Computed values

| Compound | Case | Theory | Remark | E_des of the etch product [eV] |
|---|---|---|---|---|
| β-ZrF₄(100) with one extra ZrF₄ unit | reaction Zr(dmae)3* + F* → ZrF(dmae)3(g) (dmae = 2-dimethylaminoethoxide) at the added Zr atom (originally bonded to 6 F), periodic surface cell, 1.54 nm² in area | HSE06-D3(BJ)//r2SCAN+rVV10 | not checked against measurements | 3.58 |
| m-HfO₂(1̄11) fluorinated to 18.3 F per nm² | reaction Hf(Me2amd)3* + F* → Hf vacancy + HfF(Me2amd)3(g) (Me2amd = N,N'-dimethylacetamidinate) at a top Hf atom (originally bonded to 6 F; already out on the surface, 6.3 Å from its lattice site), rebuilt surface, 1.31 nm² simulation cell | HSE06-D3(BJ)//r2SCAN+rVV10 | not checked against measurements; the surface has many rebuilt forms, and lower ones may exist; the surface is metastable, as it has a lower form | 4.05 |
| SnF₄(001) | reaction Sn(HCOO)2* + 2 F* → Sn vacancy + SnF2(HCOO)2(g) at a top Sn atom (originally bonded to 6 F), periodic surface cell, 1.65 nm² in area | HSE06-D3(BJ)//r2SCAN+rVV10 | not checked against measurements | 3.34 |
| GaF₃(011̄2) slab at its fivefold-coordinated site | reaction Ga(CF3COO)3* → Ga vacancy + Ga(CF3COO)3(g) at a top Ga atom (originally bonded to 5 F), periodic surface cell, 2.01 nm² in area | ωB97M-V//r2SCAN+rVV10 | not checked against measurements; a state may be metastable | 4.82 |
| CaF₂(111) | reaction Ca(CO)* + 2 F* → Ca vacancy + CaF2(CO)(g) at a top Ca atom (originally bonded to 7 F), periodic surface cell, 1.52 nm² in area | RPBE//r2SCAN+rVV10 | not checked against measurements | 4.50 |
| Ni(111) with an adatom | reaction Ni(PF3)3* → Ni(PF3)3(g) at the added Ni atom (originally bonded to 3 Ni), 1.30 nm² cell | r2SCAN+rVV10 | not checked against measurements; a state may be metastable | 3.10 |
| LaCl₃(101̄0) | reaction La(SCH3)3* → La vacancy + La(SCH3)3(g) at a top La atom (originally bonded to 8 Cl), periodic surface cell, 1.96 nm² in area | r2SCAN+rVV10 | not checked against measurements | 6.12 |
| SrF₂(111) | reaction Sr(HCOO)2* → Sr vacancy + Sr(HCOO)2(g) at a top Sr atom (originally bonded to 7 F), periodic surface cell, 1.29 nm² in area | r2SCAN+rVV10 | not checked against measurements | 5.66 |
| β-ZrF4(-111) | reaction ZrH4* → Zr vacancy + ZrH4(g) at a top Zr atom (originally bonded to 6 F), 1.80 nm² cell | ωB97M-V//r2SCAN+rVV10 | not checked against measurements | 4.10 |
| 6-fold site of α-AlF₃(011̄2) | reaction Al(HCOO)3* → Al vacancy + Al(HCOO)3(g) at a top Al atom (originally bonded to 6 F), periodic surface cell, 1.92 nm² in area | HSE06-D3(BJ)//r2SCAN+rVV10 | not checked against measurements; a state may be metastable | 6.07 |
| bare anatase TiO2(101) | reaction Ti(tfac)4* + 4 H* (on O) → Ti vacancy holding 4 H + Ti(tfac)4(g) (tfac = trifluoroacetylacetonate) at a top Ti atom (originally bonded to 5 O), 1.55 nm² cell | ωB97M-V//r2SCAN+rVV10 | not checked against measurements; a state may be metastable; crowded by its periodic images | 3.64 |
| LiF(100) | reaction Li(PEt3)* + F* → Li vacancy + LiF(PEt3)(g) at a top Li atom (originally bonded to 5 F), periodic surface cell, 1.18 nm² in area | RPBE//r2SCAN+rVV10 | not checked against measurements | 2.36 |
| clean Sc₂O₃(111) surface of the bixbyite phase | reaction Sc(OCH3)3* + 3 H* (on O) → Sc vacancy holding 3 H + Sc(OCH3)3(g) at a top Sc atom (originally bonded to 5 O), periodic surface cell, 1.67 nm² in area | rev-vdW-DF2//r2SCAN+rVV10 | not checked against measurements | 5.32 |
| pristine Cu₂O(111) surface | reaction CuCl(CO)2* + H* (on O) → Cu vacancy holding 1 H + CuCl(CO)2(g) at a top Cu atom (originally bonded to 1 O), periodic surface cell, 1.24 nm² in area | RPBE//r2SCAN+rVV10 | not checked against measurements; a state may be metastable; its electronic state is in doubt | 1.08 |
| HfOF₂ in the amorphous phase | reaction HfH4* → Hf vacancy + HfH4(g) at a top Hf atom (originally bonded to 6 F), periodic surface cell, 1.39 nm² in area | rev-vdW-DF2//r2SCAN+rVV10 | not checked against measurements; one site of one small amorphous model | 4.29 |
| fluorinated α-Al₂O₃(0001) with 10.2 F/nm² | reaction Al(SCH3)3* → Al vacancy + Al(SCH3)3(g) at a top Al atom (originally bonded to 3 F and 3 O), rebuilt surface, 1.37 nm² simulation cell | ωB97M-V//r2SCAN+rVV10 | not checked against measurements; a state may be metastable; the surface has many rebuilt forms, and lower ones may exist | 5.76 |
| chlorinated monoclinic HfO2(-111), with 9.2 Cl per nm² | reaction Hf(NH2)* + 3 Cl* → Hf vacancy + HfCl3(NH2)(g) at a top Hf atom (originally bonded to 4 O and 3 Cl), 1.31 nm² cell | RPBE//r2SCAN+rVV10 | not checked against measurements; a state may be metastable; includes the strain of a crowded layer; may include a rearrangement of the surface | 0.00 |
| ZnF₂(110) | reaction Zn(CH3COO)* + F* → Zn vacancy + ZnF(CH3COO)(g) at a top Zn atom (originally bonded to 5 F), periodic surface cell, 1.65 nm² in area | HSE06-D3(BJ)//r2SCAN+rVV10 | not checked against measurements | 4.02 |
| NiCl₂(101̄4) with a single NiCl₂ unit added | reaction Ni(Me2amd)* + Cl* → NiCl(Me2amd)(g) (Me2amd = N,N'-dimethylacetamidinate) at the added Ni atom (originally bonded to 4 Cl), periodic surface cell, 1.44 nm² in area | ωB97M-V//r2SCAN+rVV10 | not checked against measurements | 2.36 |
| BaF₂(111) | reaction Ba(NH3)2* + 2 F* → Ba vacancy + BaF2(NH3)2(g) at a top Ba atom (originally bonded to 7 F), periodic surface cell, 1.48 nm² in area | r2SCAN+rVV10 | not checked against measurements | 5.51 |
| CdF₂(111) | reaction Cd(acac)2* → Cd vacancy + Cd(acac)2(g) at a top Cd atom (originally bonded to 7 F), periodic surface cell, 1.50 nm² in area | rev-vdW-DF2//r2SCAN+rVV10 | not checked against measurements | 2.85 |
| amorphous SiO₂ with 1.4 free OH per nm² | reaction Si(CH3COO)4* + 4 H* (on O) → Si vacancy holding 4 H + Si(CH3COO)4(g) at a top Si atom (originally bonded to 4 O), periodic surface cell, 1.45 nm² in area | r2SCAN+rVV10 | not checked against measurements; a state may be metastable; another Si also takes a fifth neighbour, which the equation doesn't show; one patch of a glass that a learned potential made; the site is in a strained three-membered ring; the surface is metastable, as it has a lower form | 2.31 |
| CrF₃(011̄2) slab at its fivefold-coordinated site | reaction Cr(acac)* + 2 F* → Cr vacancy + CrF2(acac)(g) at a top Cr atom (originally bonded to 5 F), periodic surface cell, 1.27 nm² in area | HSE06-D3(BJ)//r2SCAN+rVV10 | not checked against measurements; includes a rearrangement of the surface | 6.34 |
| CoCl₂(101̄4) | reaction Co(dmae)* + Cl* → Co vacancy + CoCl(dmae)(g) (dmae = 2-dimethylaminoethoxide) at a top Co atom (originally bonded to 5 Cl), periodic surface cell, 1.49 nm² in area | RPBE//r2SCAN+rVV10 | not checked against measurements; its electronic state is in doubt | 0.63 |